Computed values

Formula, Space group, System, Theory, Remark, Result
TlCoBiCl6, P312, "(11-20) surface, 10.0 Å film", PBEsol, -, electron affinity 5.48 eV
Ca₃Y₃AsP₂S₃, "Cm, #8", -, PBEsol, -, bulk modulus 69 GPa
Al₅As₂Sb₃(112̄0) surface, "R3m, #160", slab thickness = 6.3 Å, HSE06, -, calculated smallest direct gap 0.659 eV
SnGe₆S₃Te₄, "Cm, #8", "N on the S site (next to 3 Ge), 1 of 6 replaced", HSE06, -, calculated widest gap near the Fermi level 0.272 eV; calculated gap between filled and empty levels 0.000 eV
Ta6Ru7, R-3m, "(10-11) surface, 13.1 Å film", WC, doubtful: it includes the strain energy of another functional's geometry, surface energy 2.94 J/m²
Zn₂SnGeAs₄, "I4̄, #82", -, SevenNet-0 (machine-learned potential), -, lowest optical phonon at the zone centre (negative if imaginary) 64.00 cm⁻¹
Pd3Te4, C2/m, "Se substituting for Te (4-fold site), 1 in 16", PBEsol, -, density of states within about 0.4 eV of the Fermi level 0.500 states/eV per atom
Pu₂Rh₂In(1 0 0) surface, "P4/mbm, #127", slab thickness = 7.4 Å, LDA, doubtful: it includes the strain energy of another functional's geometry, surface energy 1.63 J/m²